Relaxed structures from a DFT study of an O vacancy near the interface of amorphous La2O3 on amorphous HfO2

They can include metastable forms and reference structures, such as a clean host or a free molecule. Learned potentials proposed many of the starting structures, and made any amorphous part.

A periodic cell (Hf80La72O267, charge +1, net moment 1 μB), relaxed in HSE06:
419
Lattice="11 11 0 -11 11 0 0 0 24.8596" pbc="T T T"
La 1.992 9.188 0.093
La -9.061 9.304 0.102
La 1.207 4.768 0.227
Hf -1.351 17.998 0.237
O 4.468 6.186 0.314
Hf -1.337 7.204 0.339
O 8.262 13.213 0.33
O 4.431 17.171 0.282
O -2.747 13.191 0.372
La 1.224 15.617 0.509
O 0.588 7.393 0.865
La -3.489 10.599 0.853
O 0.729 10.821 0.894
O -9.975 11.158 0.908
La 7.639 10.667 0.95
La -6.578 13.015 0.967
O 0.234 18.869 0.966
La 4.443 12.929 1.105
La -3.391 4.408 1.386
O -2.141 8.646 1.395
O 0.214 3.221 1.455
O -5.075 8.604 1.524
O 0.297 13.878 1.55
La -3.437 15.33 1.498
O 6.007 8.611 1.602
O -1.477 16.569 1.639
O -1.614 5.819 1.794
O -8.18 8.547 2.023
O 2.923 8.602 2.048
O -5.127 11.632 2.25
O 6.055 11.628 2.337
O -7.264 14.674 2.41
O 4.026 14.706 2.441
La 4.002 16.957 2.736
O 9.267 11.258 2.802
O 1.482 16.579 2.813
La 4.005 5.898 2.875
O -4.622 5.782 2.967
La 0.844 11.751 2.998
La 0.652 0.726 3.052
O -4.653 16.677 3.075
La -6.438 9.726 3.199
O 3.321 11.802 3.223
La -3.231 7.737 3.326
La 0.834 7.969 3.329
La 4.597 9.75 3.251
La 0.782 18.821 3.298
O -2.881 3.54 3.481
La 7.619 7.635 3.51
O -1.424 11.273 3.546
La -0.37 4.326 3.637
O -2.875 14.431 3.553
La -0.436 15.099 3.634
O 1.6 5.867 3.724
O -7.906 11.473 3.836
La -3.469 12.171 4.031
La 7.61 12.331 4.009
O -1.239 7.893 4.439
O -4.366 9.43 4.444
O -1.282 18.709 4.391
O 0.787 20.886 4.412
O 0.914 2.571 4.483
O 1.148 9.971 4.491
O 1.095 13.574 4.532
O 6.638 9.348 4.582
La -7.537 13.671 4.573
La 3.538 13.749 4.578
La -4.443 4.652 5.03
O 3.903 8.142 4.974
O -7.124 8.262 4.994
O 4.174 16.063 4.963
O 4.255 4.892 5.051
O -5.226 13.242 5.285
La -4.454 15.469 5.323
O 5.872 13.409 5.416
O -3.676 6.684 5.738
La -1.101 10.078 5.689
O -0.971 4.382 5.822
La 9.81 9.911 5.75
O -0.849 15.298 5.845
O -3.664 17.617 5.805
La -8.381 10.423 6.074
O 8.576 11.858 6.094
La 2.68 10.432 6.245
O -2.646 11.801 6.191
La 2.586 6.37 6.338
O 0.663 7.601 6.535
La -5.235 8.349 6.463
O 0.749 18.465 6.456
La -1.413 6.557 6.612
La 5.651 8.165 6.587
La -1.342 17.434 6.61
La 2.796 17.397 6.56
O -8.228 12.915 6.728
O 2.905 12.867 6.748
La 0.465 2.631 6.865
La 0.609 13.609 6.919
O 5.106 10.406 7.141
O -5.985 10.473 7.087
O -10.436 10.704 7.106
O 0.601 10.848 7.165
La 6.651 12.112 7.413
La -4.477 12.246 7.437
O 1.656 4.503 7.629
O -1.896 8.804 7.647
O -1.791 19.701 7.648
O 1.78 15.494 7.692
O -7.873 8.518 7.828
O 3.062 8.661 7.811
O 4.276 5.807 7.893
O -4.52 14.561 7.908
O 4.501 16.612 8.034
La -7.152 14.485 8.255
La 3.948 14.352 8.395
La 0.642 8.825 8.537
La 0.695 19.771 8.5
O 6.498 14.034 8.676
O -1.409 5.921 8.878
O -1.352 16.886 8.892
O 5.934 8.071 9.093
O -5.064 8.165 9.06
O 0.479 2.293 9.257
La -6.659 9.934 9.317
O 0.51 13.332 9.322
La 4.344 9.892 9.396
O 7.505 11.098 9.447
O -3.585 11.28 9.523
O -6.548 12.355 9.542
La -3.273 15.788 9.578
La -3.279 4.788 9.669
La 8.09 8.883 9.697
La -2.952 8.992 9.673
O 4.362 12.22 9.653
La 0.513 4.876 9.898
La 0.604 15.86 9.921
La 3.925 6.582 9.982
O 1.665 7.063 10.008
O 2.084 10.249 10.016
O -8.895 10.27 9.953
La 4.037 17.599 10.026
O 1.75 18.021 10.005
La -1.301 12.016 10.207
La 9.706 11.972 10.194
O 2.846 4.004 10.35
O -0.716 20.614 10.322
O -0.761 9.633 10.367
O 2.88 14.937 10.418
O -1.719 3.463 10.593
La -8.868 12.402 10.642
O -1.862 14.363 10.569
La 2.111 12.354 10.773
O -5.115 15.077 11.11
La 6.085 12.847 11.188
O 5.837 15.135 11.229
La -4.906 12.768 11.303
O 3.903 8.538 11.549
O -7.067 8.577 11.555
O -3.171 16.944 11.742
La 1.327 19.823 11.733
O -3.165 5.943 11.78
La 1.3 8.818 11.762
O -2.675 12.197 12.14
O 8.304 12.218 12.069
O 0.08 1.308 12.182
O 0.053 12.351 12.225
O 4.39 5.872 12.327
O -3.354 9.548 12.324
O 7.683 9.533 12.29
O 0.908 4.658 12.412
O -0.238 7.116 12.377
O -7.195 12.645 12.352
O 3.845 12.68 12.384
O 0.919 15.67 12.412
O 4.4 16.918 12.378
O -0.227 18.139 12.367
La 3.104 3.91 12.76
La 3.147 14.926 12.78
Hf -4.661 16.139 12.803
La -1.382 3.243 12.882
Hf -4.641 5.166 12.894
La -1.409 14.242 12.894
La -2.347 7.686 13.112
La -2.345 18.665 13.125
O -8.985 10.685 13.22
O 2.028 10.744 13.181
Hf -6.777 7.724 13.336
Hf 4.217 7.683 13.322
O -3.82 14.321 13.351
O 7.217 14.334 13.384
O 2.212 7.47 13.568
Hf -2.974 10.983 13.625
Hf 8.011 11.003 13.567
O -5.003 11.779 13.591
O 6.017 11.771 13.573
O 2.219 18.494 13.56
O -4.78 7.217 13.7
O 6.212 7.177 13.666
Hf 0.716 6.164 13.811
Hf 0.729 17.177 13.803
Hf -7.164 11.378 13.993
Hf 3.871 11.377 13.984
Hf 0.38 0.548 14.096
O -1.146 9.889 14.121
O 9.835 9.88 14.119
Hf 0.4 11.58 14.129
O 4.385 9.43 14.401
O -6.604 9.458 14.432
O -1.459 1.488 14.501
O -5.804 15.378 14.47
O 5.198 15.367 14.502
O 1.283 2.264 14.598
O -1.426 12.518 14.55
O 1.326 13.281 14.614
O -0.435 4.572 14.725
O -0.417 15.579 14.722
O 2.363 5.006 14.866
O -3.126 5.847 14.856
Hf -4.74 13.465 14.95
O 2.372 16.041 14.883
O -3.103 16.856 14.862
O -0.705 7.249 15.038
Hf 6.279 13.457 14.951
O -0.692 18.25 15.035
O -6.836 13 15.063
O 4.193 12.976 15.082
O -3.355 8.975 15.446
O 4.431 7.048 15.467
O -6.559 7.07 15.491
O 7.638 8.932 15.461
Hf 6.524 7.109 15.741
O -3.527 11.775 15.656
O 7.465 11.75 15.655
Hf -4.459 7.139 15.765
Hf 1.095 3.69 15.949
O -8.297 10.883 15.909
O 2.699 10.865 15.892
Hf 1.117 14.71 15.955
O -2.946 3.286 16.062
Hf 4.094 4.881 16.111
Hf -1.61 5.488 16.15
Hf -1.288 8.96 16.065
O -2.962 14.303 16.061
Hf 4.101 15.911 16.125
Hf -1.29 19.948 16.067
O -0.028 11.011 16.185
O 10.963 11.012 16.174
Hf -1.593 16.48 16.159
Hf -7.064 9.115 16.419
Hf 3.929 9.102 16.398
O -5.894 11.035 16.489
O 5.104 10.991 16.479
Hf 9.253 12.439 16.623
Hf -1.736 12.463 16.669
O 2.872 3.425 16.861
O 0.394 5.654 16.891
O -5.578 14.04 16.858
O 5.457 14.006 16.879
O 2.904 14.435 16.86
O 0.404 16.666 16.902
Hf 6.82 10.236 17.027
Hf -4.18 10.273 17.028
O -2.312 7.222 17.065
O -2.268 18.211 17.087
O -0.322 2.869 17.167
O -5.087 5.58 17.214
O 2.214 8.377 17.189
O 5.728 8.435 17.214
O -5.254 8.468 17.219
Hf -7.251 12.534 17.162
Hf 3.768 12.526 17.161
O -0.321 13.914 17.158
O -5.082 16.577 17.195
O 2.214 19.383 17.187
O -2.184 10.452 17.425
O 8.816 10.455 17.436
O 3.336 6.035 17.634
Hf -9.568 10.353 17.551
Hf 1.44 10.356 17.552
O -0.162 8.958 17.746
O 3.336 17.049 17.655
O -0.165 19.96 17.746
Hf -3.908 14.675 17.846
Hf 7.117 14.647 17.859
O -2.261 4.905 18.03
O 1.847 12.387 18.034
O -2.261 15.894 18.038
O -9.163 12.373 18.06
O -3.124 12.827 18.202
O 7.942 12.827 18.214
Hf 1.427 6.6 18.297
O -7.523 10.319 18.259
O 3.473 10.319 18.257
Hf 1.428 17.615 18.308
O 1.413 4.52 19.019
Hf -6.168 6.244 18.978
Hf 4.835 6.271 18.954
O -4.757 10.32 18.979
O 6.235 10.313 18.977
O 1.413 15.519 19.023
O -0.901 12.075 19.087
O -6.384 12.703 19.126
O 4.605 12.686 19.141
O -0.873 1.038 19.228
Hf 0.557 2.633 19.168
Hf -2.119 6.539 19.182
O -2.532 8.52 19.243
O 8.473 8.512 19.244
Hf 0.576 13.637 19.162
Hf -2.122 17.53 19.185
Hf -1.158 10.034 19.316
Hf 9.852 10.005 19.35
O -4.157 6.519 19.648
O -0.15 6.952 19.646
O -10.063 10.281 19.568
O 0.913 10.342 19.571
O -4.151 17.53 19.637
O -0.149 17.972 19.667
O 4.454 4.58 19.831
Hf -6.534 10.808 19.925
Hf 4.457 10.791 19.936
O -3.974 14.446 19.852
O 7.01 14.403 19.862
O 4.428 15.558 19.854
O 2.714 6.656 20.085
O -6.229 7.938 20.083
O 4.788 7.941 20.094
Hf -4.331 8.631 20.143
O 2.691 17.653 20.1
Hf 6.687 8.646 20.164
O -1.077 3.318 20.312
Hf -2.564 12.883 20.331
O -1.049 14.299 20.334
Hf 8.436 12.847 20.36
O 1.716 2.631 20.842
Hf 2.429 4.699 20.816
O 8.45 10.736 20.818
O -2.502 10.79 20.785
Hf 5.239 13.838 20.786
Hf -5.742 13.86 20.771
Hf 2.423 15.681 20.835
O 1.705 13.619 20.854
O 3.14 9.645 21.139
O -0.661 9.125 21.23
O -7.835 9.671 21.166
O -1.937 5.881 21.285
O -1.918 16.87 21.304
O -0.65 20.14 21.271
O -5.26 9.974 21.383
O 5.712 9.961 21.406
O 0.649 5.225 21.534
Hf -9.766 9.967 21.481
Hf 1.219 9.953 21.473
O 0.639 16.215 21.539
O -6.877 12.082 21.626
O -4.286 12.714 21.625
O 4.107 12.056 21.653
O 6.684 12.678 21.651
Hf -7.402 7.659 21.844
Hf 3.618 7.673 21.843
O -3.439 7.971 21.803
O 7.556 7.968 21.813
Hf -0.19 7.04 21.927
Hf -0.17 18.042 21.909
O -7.26 14.531 22.014
O 3.713 14.495 22.047
Hf -0.907 4.05 22.257
Hf -0.865 15.028 22.296
O -4.857 15.262 22.314
O 6.1 15.254 22.29
O -1.923 2.197 22.413
O 1.538 8.132 22.427
O -1.916 13.214 22.42
O 1.533 19.149 22.443
Hf -3.658 5.963 22.477
Hf -2.426 9.59 22.515
Hf -3.628 16.972 22.491
O 2.998 5.872 22.594
Hf 8.567 9.584 22.584
O 3 16.851 22.571
O -5.626 6.708 22.679
O 5.392 6.704 22.709
O 1.094 11.425 22.714
O -9.898 11.456 22.701
Hf -8.531 13.042 22.793
Hf 2.464 13.021 22.842
Hf -6.01 10.726 23.09
Hf 5.014 10.739 23.124
O -1.359 19.006 23.316
O 0.629 3.143 23.357
O -2.623 4.41 23.4
O -1.271 8.137 23.363
O 0.634 14.094 23.401
O -2.572 15.434 23.437
Hf -3.721 13.601 23.468
Hf 7.241 13.599 23.464
Hf 4.523 4.826 23.592
O -6.91 8.845 23.649
Hf 4.49 15.773 23.608
O -0.431 5.779 23.667
O 4.138 8.847 23.659
O -4.331 9.469 23.809
O 6.732 9.475 23.838
O -0.294 16.782 23.757
O -1.977 10.769 23.958
O 9.221 10.651 24.062
O -7.601 11.623 24.091
O 3.385 11.595 24.133
O -4.941 12.017 24.162
O 6.08 11.995 24.228
O 3.072 3.44 24.348
O -3.574 6.657 24.418
O 3.073 14.402 24.423
O -3.56 17.648 24.459
La -0.525 1.508 24.637
Hf -5.322 7.765 24.613
La -0.527 12.399 24.591
Hf 5.72 7.786 24.674
O 5.856 14.645 24.749
O -5.151 14.647 24.772

A periodic cell (Hf80La72O267), relaxed in HSE06:
419
Lattice="11 11 0 -11 11 0 0 0 24.8596" pbc="T T T"
La 1.983 9.242 0.065
La -9.033 9.261 0.061
O 4.492 6.201 0.314
Hf -1.363 7.173 0.304
O -2.723 13.22 0.346
O 4.43 17.195 0.294
Hf -1.36 18.117 0.284
La 1.129 4.791 0.424
O 8.261 13.208 0.352
La 1.103 15.762 0.428
O 0.529 7.53 0.821
O 0.491 18.539 0.777
La -3.414 10.583 0.888
La 7.582 10.642 0.886
O -10.223 10.939 0.87
O 0.731 10.873 0.878
La -6.533 12.957 1.106
La 4.442 12.968 1.103
La -3.433 4.409 1.394
O -2.187 8.559 1.425
La -3.433 15.405 1.388
O 0.276 2.999 1.524
O -5.107 8.641 1.544
O 0.32 13.932 1.534
O -1.37 16.5 1.482
O -1.469 5.627 1.62
O 5.954 8.667 1.565
O -8.144 8.607 2.031
O 2.897 8.602 2.034
O -4.935 11.608 2.319
O 6.064 11.633 2.317
O -6.683 14.711 2.527
O 4.216 14.721 2.508
La 3.989 16.984 2.75
La 4.033 5.972 2.759
O 1.559 5.632 2.903
O 1.506 16.644 2.891
O -4.6 5.832 2.973
La -10.187 11.76 2.989
La 0.827 11.76 2.977
O -4.556 16.856 2.988
La 0.851 7.882 3.235
La -6.427 9.776 3.198
La 4.577 9.794 3.208
O -7.702 11.834 3.187
O 3.303 11.838 3.179
La 0.758 18.895 3.196
La -3.249 7.764 3.386
La 7.704 7.811 3.43
O 9.486 11.226 3.403
O -2.893 3.52 3.484
O -1.472 11.242 3.458
O -2.882 14.514 3.471
La -0.398 4.188 3.589
La -0.391 15.163 3.584
La -3.395 12.267 4.06
La 7.598 12.273 4.07
O -1.18 7.782 4.395
O -9.909 9.93 4.419
O 1.127 9.928 4.422
O -1.236 18.792 4.429
O 1.076 2.59 4.494
O -4.322 9.439 4.523
O 1.078 13.586 4.504
O 6.66 9.495 4.555
La -7.462 13.747 4.58
La 3.527 13.754 4.58
La -4.473 4.637 5.004
O 4.175 5.069 4.99
O 3.943 8.249 4.977
O -7.05 8.269 4.993
La -4.451 15.628 5.007
O 4.152 16.078 4.979
O -5.133 13.408 5.464
O 5.851 13.417 5.472
La -1.075 10.025 5.645
La 9.915 10.027 5.659
O -0.854 4.324 5.812
O -3.638 6.631 5.752
O -0.87 15.322 5.804
O -3.658 17.632 5.782
La -8.31 10.356 6.187
La 2.692 10.366 6.202
O -2.459 11.856 6.202
O 8.557 11.877 6.205
O 0.765 7.458 6.503
La -5.217 8.291 6.484
La 5.755 8.28 6.511
O 0.752 18.458 6.516
La 2.775 6.365 6.563
La -1.347 6.477 6.588
La 2.769 17.38 6.559
La -1.357 17.476 6.594
O -8.13 12.826 6.701
O 2.862 12.825 6.707
La 0.562 2.59 6.866
La 0.557 13.595 6.87
O -5.906 10.42 7.136
O -10.365 10.712 7.124
O 0.634 10.71 7.126
O 5.091 10.42 7.151
La -4.353 12.133 7.457
La 6.65 12.131 7.458
O -1.812 8.741 7.599
O -1.812 19.751 7.606
O 1.761 4.441 7.66
O 1.756 15.443 7.657
O 3.129 8.549 7.792
O -7.889 8.561 7.791
O 4.451 5.571 8.044
O 4.448 16.57 8.035
La -7.101 14.309 8.364
La 3.896 14.311 8.359
La 0.665 8.755 8.511
La 0.663 19.759 8.513
O -4.493 14.029 8.761
O 6.512 14.024 8.763
O -1.364 5.915 8.878
O -1.367 16.92 8.886
O -5.035 8.055 9.076
O 5.964 8.056 9.08
O 0.521 2.256 9.272
O 0.517 13.256 9.272
La -6.632 9.841 9.379
La 4.37 9.843 9.393
O -3.523 11.097 9.484
O 7.474 11.097 9.486
La -2.893 8.881 9.648
O -6.651 12.196 9.637
O 4.347 12.198 9.637
La -3.25 4.798 9.69
La 8.108 8.882 9.655
La -3.255 15.799 9.691
La 0.566 4.817 9.913
La 0.565 15.823 9.914
O 1.749 6.987 9.994
O -8.885 10.193 9.983
O 2.113 10.191 9.978
O 1.753 17.986 9.995
La 4.022 6.489 10.073
La 4.027 17.489 10.069
La -1.31 11.987 10.194
La 9.692 11.989 10.194
O -0.721 9.621 10.325
O -0.722 20.627 10.33
O 2.874 3.924 10.411
O 2.873 14.922 10.408
O -1.676 3.471 10.598
O -1.683 14.468 10.598
La -8.886 12.305 10.742
La 2.112 12.307 10.739
La -4.927 12.857 11.163
La 6.073 12.857 11.16
O -5.161 15.16 11.24
O 5.84 15.161 11.235
O -7.069 8.512 11.559
O 3.929 8.514 11.564
La 1.335 8.785 11.739
La 1.337 19.784 11.738
O -3.145 5.936 11.797
O -3.149 16.94 11.798
O -2.708 12.242 12.073
O 8.293 12.243 12.071
O 0.05 1.309 12.206
O 0.049 12.304 12.205
O -3.316 9.553 12.306
O 7.684 9.554 12.307
O 0.924 4.668 12.428
O 4.377 5.883 12.428
O -0.226 7.128 12.38
O -7.168 12.66 12.369
O 3.83 12.658 12.368
O 0.924 15.668 12.424
O 4.377 16.882 12.423
O -0.226 18.127 12.378
La 3.126 3.889 12.806
La 3.125 14.889 12.801
La -1.377 3.253 12.898
Hf -4.637 5.163 12.908
La -1.378 14.249 12.897
Hf -4.638 16.165 12.912
La -2.34 7.694 13.126
La -2.341 18.694 13.127
O -8.971 10.724 13.177
O 2.029 10.721 13.179
Hf -6.783 7.698 13.358
Hf 4.216 7.699 13.363
O -3.781 14.339 13.397
O 7.221 14.339 13.397
O 2.207 7.499 13.597
Hf -2.99 11.025 13.571
Hf 8.009 11.026 13.57
O -4.991 11.784 13.584
O 6.01 11.783 13.583
O 2.208 18.498 13.593
O -4.779 7.215 13.7
O 6.22 7.217 13.705
Hf 0.724 6.172 13.822
Hf 0.723 17.172 13.82
Hf -7.132 11.382 13.988
Hf 3.868 11.38 13.986
Hf 0.392 0.555 14.11
O -1.155 9.889 14.124
O 9.845 9.891 14.125
Hf 0.391 11.553 14.111
O -6.609 9.447 14.425
O 4.394 9.447 14.428
O -1.447 1.498 14.515
O -1.446 12.496 14.518
O -5.795 15.37 14.518
O 5.204 15.365 14.512
O 1.289 2.281 14.603
O 1.289 13.28 14.6
O -0.426 4.58 14.735
O -0.428 15.579 14.73
O 2.367 5.028 14.895
O -3.126 5.847 14.862
O 2.367 16.027 14.889
O -3.128 16.846 14.861
O -0.708 7.251 15.043
Hf -4.73 13.463 14.954
Hf 6.271 13.461 14.953
O -0.71 18.252 15.041
O -6.832 12.998 15.069
O 4.172 12.993 15.069
O -6.558 7.063 15.495
O 4.442 7.064 15.502
O -3.364 8.962 15.461
O 7.635 8.966 15.464
O -3.531 11.772 15.656
O 7.469 11.773 15.657
Hf -4.457 7.134 15.774
Hf 6.544 7.136 15.778
O -8.309 10.874 15.893
O 2.696 10.873 15.896
Hf 1.103 3.701 15.964
Hf 1.104 14.701 15.961
O -2.945 3.305 16.072
Hf 4.099 4.898 16.141
Hf -1.298 8.962 16.063
O -2.948 14.303 16.071
Hf 4.099 15.896 16.133
Hf -1.299 19.963 16.062
Hf -1.612 5.479 16.162
O -0.035 11.019 16.18
O 10.963 11.027 16.181
Hf -1.613 16.477 16.158
Hf -7.069 9.115 16.416
Hf 3.934 9.114 16.421
O -5.899 11.024 16.474
O 5.105 11.022 16.483
Hf -1.744 12.456 16.643
Hf 9.257 12.459 16.638
O 2.885 3.43 16.871
O 0.39 5.662 16.905
O -5.563 14.02 16.878
O 5.442 14.015 16.877
O 2.89 14.427 16.861
O 0.389 16.663 16.894
Hf -4.183 10.269 17.027
Hf 6.82 10.27 17.035
O -2.318 7.213 17.069
O -2.322 18.213 17.064
O -0.325 2.893 17.171
O -5.087 5.577 17.217
O 2.217 8.384 17.2
O -5.264 8.464 17.227
O 5.74 8.465 17.232
Hf -7.245 12.532 17.169
Hf 3.757 12.53 17.168
O -0.328 13.895 17.162
O -5.087 16.58 17.228
O 2.214 19.385 17.195
O -2.187 10.459 17.428
O 8.816 10.467 17.433
Hf -9.57 10.361 17.547
Hf 1.432 10.358 17.549
O 3.334 17.044 17.645
O 3.334 6.044 17.658
O -0.169 8.962 17.738
O -0.172 19.967 17.736
Hf -3.9 14.661 17.861
Hf 7.104 14.659 17.863
O -2.265 4.903 18.046
O -9.165 12.384 18.049
O 1.837 12.383 18.042
O -2.268 15.904 18.042
O -3.095 12.826 18.206
O 7.917 12.829 18.211
Hf 1.422 6.604 18.313
O -7.526 10.337 18.252
O 3.475 10.334 18.258
Hf 1.423 17.606 18.3
O 1.416 4.525 19.026
Hf -6.175 6.258 18.975
Hf 4.824 6.259 18.988
O -4.769 10.332 18.976
O 6.233 10.334 18.985
O 1.421 15.515 19.002
O -6.4 12.705 19.14
O 4.601 12.702 19.142
O -0.884 1.059 19.192
Hf 0.566 2.643 19.181
Hf -2.128 6.537 19.194
O -2.537 8.519 19.235
O 8.46 8.523 19.233
O -0.888 12.055 19.159
Hf 0.564 13.639 19.169
Hf -2.127 17.541 19.187
Hf -1.155 10.02 19.327
Hf 9.843 10.022 19.334
O -4.165 6.529 19.646
O -10.077 10.306 19.561
O 0.925 10.31 19.564
O -0.155 17.975 19.636
O -0.157 6.972 19.652
O -4.162 17.527 19.669
O 4.436 15.565 19.847
O 4.428 4.568 19.86
Hf -6.544 10.813 19.935
Hf 4.455 10.81 19.94
O -3.991 14.419 19.862
O 7.015 14.418 19.865
O 2.71 6.659 20.098
O -6.228 7.953 20.08
O 4.777 7.955 20.091
Hf -4.331 8.648 20.146
O 2.707 17.655 20.08
Hf 6.675 8.654 20.161
O -1.067 3.324 20.321
Hf -2.566 12.867 20.345
O -1.071 14.316 20.302
Hf 8.44 12.869 20.357
Hf 2.423 4.696 20.843
O -2.543 10.762 20.779
O 8.458 10.759 20.797
Hf -5.761 13.856 20.801
Hf 5.243 13.854 20.796
Hf 2.426 15.688 20.821
O 1.71 2.636 20.86
O 1.704 13.63 20.852
O -7.854 9.671 21.14
O -0.663 9.146 21.246
O 3.147 9.669 21.157
O -0.659 20.145 21.249
O -1.942 5.887 21.29
O -1.936 16.892 21.267
O -5.278 9.978 21.395
O 5.718 9.978 21.403
O 0.637 5.235 21.515
Hf -9.777 9.975 21.472
Hf 1.221 9.971 21.475
O 0.636 16.221 21.474
O -6.886 12.082 21.649
O -4.305 12.692 21.645
O 4.113 12.079 21.653
O 6.694 12.695 21.652
Hf -7.399 7.673 21.833
O -3.453 7.972 21.799
O 7.555 7.981 21.811
Hf -0.188 7.049 21.931
Hf 3.614 7.677 21.851
Hf -0.177 18.036 21.913
O -7.288 14.517 22.068
O 3.712 14.513 22.051
Hf -0.887 4.063 22.28
Hf -0.877 15.048 22.262
O -4.908 15.268 22.28
O 6.097 15.268 22.288
O -1.917 2.217 22.414
O 1.533 8.154 22.434
O -1.909 13.203 22.398
Hf -3.658 16.958 22.447
O 1.535 19.152 22.418
Hf -3.664 5.968 22.479
Hf -2.447 9.597 22.527
Hf 8.577 9.59 22.549
O 2.998 5.876 22.59
O 2.99 16.868 22.563
O -5.633 6.721 22.69
O 5.382 6.725 22.7
O -9.898 11.457 22.706
O 1.099 11.451 22.708
Hf -8.543 13.061 22.863
Hf 2.455 13.057 22.853
Hf -6.004 10.756 23.109
Hf 4.994 10.755 23.115
O -1.321 8.103 23.34
O -1.307 19.079 23.343
O 0.639 3.149 23.382
O -2.619 4.422 23.41
O 0.633 14.132 23.377
O -2.617 15.413 23.37
Hf -3.732 13.59 23.465
Hf 7.253 13.602 23.469
Hf 4.495 4.803 23.627
O -6.894 8.865 23.636
Hf 4.476 15.795 23.617
O -0.376 16.759 23.615
O -0.397 5.787 23.665
O 4.135 8.86 23.655
O -4.305 9.472 23.817
O 6.715 9.492 23.826
O 9.109 10.74 23.997
O -1.923 10.753 23.967
O -7.617 11.631 24.125
O 3.374 11.621 24.129
O -4.931 12.002 24.216
O 6.063 12.008 24.221
O -3.592 6.652 24.432
O 3.058 14.457 24.439
O -3.553 17.636 24.411
O 3.065 3.476 24.463
La -0.526 1.48 24.59
Hf -5.318 7.787 24.625
Hf 5.745 7.795 24.641
La -0.525 12.453 24.583
O -5.127 14.647 24.727
O 5.857 14.655 24.734
